Calculated properties

PBE gives O substituting for Ge (next to 3 Ge and 1 Si) in Si6Ge5Sn (P1, No. 1) (1-in-10 replacement) a lattice parameter a of 3.991 Å, a unit-cell parameter b of 7.021 Å, a length of lattice vector c of 10.38 Å, a ⟨d⟩ from the doped site to its 4 NNs of 2.527 Å and a relative change in volume per atom of -0.773 %. MACE-MPA-0+D3(BJ) (machine-learned potential) gives a neutral Cl vacancy in LiCl (Immm) (under -2% of biaxial strain in the (110) plane, 32-atom cell, Li-rich) an E_f of -0.93 eV. PBEsol predicts that PdAg2 (C2/m, No. 12) has a shortest nearest-neighbor distance of 2.775 Å. LDA predicts that Fe substituting for Ni in IrCo2NiAl4 (P4/mmm, No. 123) (1-in-4 replacement) has a DOS within ~0.4 eV of EF of 0.460 states/eV per atom and a largest atomic spin magnetic moment of 0.002 μ_B.